According to DFT (PBEsol), monoclinic In$_2$Ga$_2$As$_3$N [Pm] has a mixing energy relative to InGaN$_2$ and InGaAs$_2$ in the Pmc21 structure of 106.8 meV atom⁻¹.
According to DFT (PBE), the (111) face of cubic Pt-In compound PtIn$_2$ [Fm$\bar{3}$m] (14.9 Å thick film) has a mean nearest-neighbor separation of 2.792 Å, a separation of the film's two opposite outermost atomic planes of 13.03 Å and a separation of the closest pair of atoms of 2.782 Å.